## hafnia (HfO2) (space group Pca21), N dopant on an O site (NO), charge 0, spin 1/2, on the O site with 3 Hf at a mean 2.10 Å, about C1 symmetry, nucleus: Hf with 1 N at 2.10 Å and 6 O at 2.11 to 2.24 Å, 2.1 Å from the atom with the most spin
hybrid DFT (HSE06) results
remark: the electron may be partly the host's own; the isotropic part lacks core polarization
principal component of A(¹⁷⁷Hf) with the smallest absolute value: -23.9 MHz
intermediate-magnitude principal value of the ¹⁷⁷Hf hyperfine tensor: -25.6 MHz
¹⁷⁷Hf HFC principal value A_ii (greatest in magnitude): -26.3 MHz

## HfZrO4 (space group Pc), Cu on Hf's site, polar orthorhombic phase, Hf and Zr in alternate (001) planes, charge 0, spin 3/2, about C1 symmetry, nucleus: Hf with 7 O at 2.01 to 2.36 Å, 4.01 Å from the atom with the most spin
hybrid DFT (HSE06) results
remark: hardly checked against measurements for such a metal; a lower, rearranged state exists; the isotropic part lacks core polarization
principal component of A(¹⁷⁷Hf) with the smallest absolute value: -3.95 MHz
intermediate-magnitude principal value of the ¹⁷⁷Hf hyperfine tensor: -4.13 MHz
¹⁷⁷Hf HFC principal value A_ii (greatest in magnitude): -4.30 MHz